At the r²SCAN level, the (010) MgLi2Br4 surface [Cmmm] (top layer a half layer of MgBr2, then Br, from the bulk band edges) shows an electron affinity (EA) of 1.87 eV. According to r²SCAN, the (110) Ru4Y3Ge13 surface [Pm-3n] (top layer a half layer of Ru2Ge, then 3 Ge) has a surface formation energy of 1.13 J/m2. According to HSE06, the (10-10) surface of SrBPO5 [P3121] (ending in O (out of SrPO) over O, SrP (out of SrPO) and O, from the bulk band edges) has an electron affinity (EA) of 0.82 eV. At the r2SCAN with HSE06 band edges level, an O monovacancy (V_O) in Ta7Cu3O19 [P63/m] (site 4e at 0 0 0.16) (remark: further charges may be stable) shows a (2+/+) charge transition level above the VBM of 1.50 eV, a (2+/+) charge transition level below the CBM of 0.91 eV, a (+/0) charge transition level above the VBM of 1.76 eV and a (+/0) charge transition level below the CBM of 0.65 eV. According to r2SCAN+rVV10, the (010) AlAuTe2 surface [Ibam] (top layer Te, then AuAl) has a surface formation energy of 0.18 J/m2. At the r²SCAN level, a neutral F monovacancy (V_F) in Be2PbK2F8 [R-3m] (site 18h at 0.16 0.84 0.57, F-rich) shows a formation enthalpy of 6.26 eV. According to r2SCAN+rVV10, the random-alloy phase of (AsxNi1−x)2Se3 (x = 0.75) [P21/c] (remark: The cell didn't keep the structure that is given, since its atoms moved up to 0.9 Å from their sites, so its values are those of a distorted form) has an alloy formation energy relative to the end members of 93.6 meV per atom, an interaction parameter Ω of 1.248 eV per shared site, a net spin moment ms of 0.07 Bohr magnetons per atom, a density of 5.18 g cm⁻³ and a relative volume of mixing ΔV_mix/V_Vegard of 0.4 %. According to HSE06, the (101) Ga2InAs3 surface [Cc] (top layer As, then InGa2As, from the bulk band edges) has an electron affinity (EA) of 4.23 eV. According to r2SCAN with HSE06 band edges, interstitial Si in SrSiO3 [Pm-3m] (remark: further charges may be stable) has a (4+/2+) charge transition level above the VBM of 1.70 eV, a (4+/2+) charge transition level below the CBM of 3.01 eV, a (2+/+) charge transition level above the VBM of 4.67 eV, a (2+/+) charge transition level below the CBM of 0.04 eV, a (+/0) charge transition level above the VBM of 4.70 eV and a (+/0) charge transition level below the CBM of 0.01 eV. According to r2SCAN+rVV10, the (10-1) C16H36Ag2N4O5 surface [C2] (top layer H (out of 3 H), then H (out of CH3O), C, CH2O (out of CH3O), 2 H, 2 H (out of 3 H) and O, from the bulk band edges) has an electron affinity (EA) of 0.88 eV. At the r2SCAN with HSE06 band edges level, the H interstitial (H_i) in Hf3O3N2 [Cmcm] (in the growth that favours it most) (remark: further charges may be stable) shows a formation energy with the Fermi level at midgap of 1.00 eV. According to HSE06, Mg on the Nd site (Mg_Nd) in Mo2NdRbO8 [Pbcn] (remark: 4f levels left out) has a (+/0) charge transition level above the VBM of 0.79 eV, a (+/0) charge transition level below the CBM of 4.35 eV, a (0/−) charge transition level above the VBM of 1.09 eV and a (0/−) charge transition level below the CBM of 4.04 eV.